crystal & case & theory & remark & vacuum level on the side the polarization points toward minus that on the opposite side [eV] \\
\hline
freestanding (011)-oriented ZrO$_2$ thin film 8 cation layers thick, cut from the ferroelectric orthorhombic Pca2_1 phase & polar axis c, with 1 × (Cl⁻ added on the positive face and H⁺ added on the negative face) per 38 Å² cell & r2SCAN+rVV10 & not checked against measurements; sensitive to the arrangement of H & 2.62 \\
a free-standing (101) film of 8 cation layers cut from polar orthorhombic (Pca21) Hf0.5Zr0.5O2 & polar axis c, Hf and Zr in alternate planes, at -1.5% biaxial strain, with 1 × (OH⁻ added on the positive face and H⁺ added on the negative face) per 36 Å² cell & HSE06 on r2SCAN+rVV10 geometries & not checked against measurements; sensitive to the arrangement of H & 0.10 \\
freestanding (011)-oriented HfO$_2$ thin film 8 cation layers thick, cut from the ferroelectric orthorhombic Pca2_1 phase & polar axis c, with 5 H2O taken up on each face per 37 Å² cell & r2SCAN on r2SCAN+rVV10 geometries & not checked against measurements; some molecules are loosely bound and turn easily; sensitive to the arrangement of H & -2.50 \\